We ran r2SCAN on silver(I) phosphate (P-43n) and found that its electronic permittivity is 4.10, its lowest optical vibration at Γ is -30 cm⁻¹ and its highest vibration at Γ, with the longitudinal shift is 1008 cm⁻¹.